DFT results

With r2SCAN+rVV10, we obtain for a free-standing (101) film of 8 cation layers cut from polar orthorhombic (Pca21) HfO2 (polar axis c, with 3 HF taken up on each face per 36 Å² cell) (remark: not checked against measurements; it may have no barrier to the lower form; only metastable) an effective coordination number in cation layer 7 (counted from the polarization's positive face) of 6.4 and an effective coordination number in cation layer 8 (counted from the polarization's positive face) of 6.2.